First-principles data

Calculations on Na2CdSTe (11-20) (P3m1) (6.8 Å film) with LDA (remark: doubtful: it includes the strain energy of another functional's geometry) yield an E_surf of 0.49 J/m2.

With r²SCAN, we obtain for the (11-20) surface of ScCuIn (P63/mmc) (4.5 Å film) an E_surf of 1.32 J/m2.

With PBEsol, we obtain for Cs2PtF4Cl2 (100) (I4/mmm) (10.4 Å film) an E_surf of 0.14 J/m2.

With PBEsol, we obtain for the (11-20) surface of Ti3AgTe6 (R-3) (6.6 Å film) an E_surf of 0.50 J/m2.

Calculations on Cu3Si (111) (Pm-3m) (10.4 Å film) with PBEsol yield an E_surf of 1.31 J/m2.

With HSEsol, we obtain for the (101) surface of Ta2VMo3 (P4/mmm) (6.0 Å film) (remark: doubtful: it includes the strain energy of another functional's geometry) an E_surf of 3.58 J/m2.

With HSE06, we obtain for HgZn3Te4 (010) (Cm) (4.4 Å film) an E_surf of 0.17 J/m2.

Calculations on Hg2NbF6 (10-10) (P-31m) (13.0 Å film) with SevenNet-0 (machine-learned potential) yield an E_surf of 0.10 J/m2.

Calculations on Mg2La8In (001) (C2/m) (15.2 Å film) with SOGGA (remark: doubtful: it includes the strain energy of another functional's geometry) yield an E_surf of 0.99 J/m2.

Calculations on the (100) surface of Cu2CdGeS4 (I-42m) (8.2 Å film) with PET-OMat-S+D3(BJ) (machine-learned potential) yield an E_surf of 1.05 J/m2.

With r²SCAN, we obtain for BaAu2SnSb (100) (I-4m2) (7.1 Å film) an E_surf of 0.63 J/m2.

Calculations on GaAl4P4As (100) (Imm2) (5.8 Å film) with SevenNet-0 (machine-learned potential) yield an E_surf of 0.78 J/m2.